First-principles data

We ran harmonic transition-state theory on rev-vdW-DF2 on the reaction Ru(dmpd)* + H* → Ru* + Hdmpd* on Ru(0001) (Hdmpd: 2,4-dimethyl-1,3-pentadiene, dmpd: 2,4-dimethylpentadienyl) (remark: this method missed its lab check on barriers; the saddle is only one stage's, and another may be higher; DFT didn't follow the whole path) and found that its log10 of the forward rate constant in s⁻¹ (200 °C, per site at unit coverages) is -2.4, its log10 of the forward rate constant in s⁻¹ (300 °C, per site at unit coverages) is 0.2, its log10 of the forward rate constant in s⁻¹ (400 °C, per site at unit coverages) is 2.0 and its log10 of the backward rate constant in s⁻¹ (300 °C, per site at unit coverages) is 2.9.